DFT results

r²SCAN predicts that ScGeO in P4/nmm has a heat of formation of -2.3 eV per atom.
PET-MAD predicts that zirconium titanium nitride (ZrTi4N6) in Cmcm (temperature: 1600) has a thermal expansion anisotropy (α_max − α_min along the cell axes) from 300 K to 1600 K in MD with a universal potential of 1.6 ×10⁻⁶ K⁻¹.
HSE06 gives barium indium antimonide (BaIn2Sb4) in P2_1/c a calculated smallest direct gap of 1.06 eV. Experimentally, BaIn2Sb4 (Pnma) has a band gap of 0.1 eV (approximate).
a learned potential, on slabs that it relaxed and DFT didn't gives hafnium nitride (Hf4N) in Pm-3m a mean surface energy γ of the equilibrium morphology (slabs relaxed by ML force field, not by DFT) of 2.15 J m⁻², a percentage area of the dominant form in the equilibrium habit, from slabs optimised with a machine-learned interatomic potential and not DFT of 51.5 %, an equilibrium morphology flatness from MLFF-optimised slabs without DFT re-optimisation of 1, an elongation of the equilibrium crystal shape from slabs relaxed with a machine-learned potential rather than DFT of 1 and an equilibrium morphology sphericity (slabs optimised by ML potential, not by DFT) of 0.94.
r2SCAN+rVV10 gives a V_Te^{0} center in magnesium mercury telluride (Mg2HgTe3) in Cc a change in net magnetic moment per vacancy of 0.00 Bohr magnetons.
r²SCAN gives the (01-12) surface of Mn2Co3Al in P-3m1 a WF of 4.0 eV.
r2SCAN+rVV10 gives SrCa3Ni in P-1 a volume of 36 A^3/atom.
r²SCAN predicts that the (10-14) face of calcium tin selenide (CaSnSe2) in R-3m has an E_surf of 0.3 J m⁻².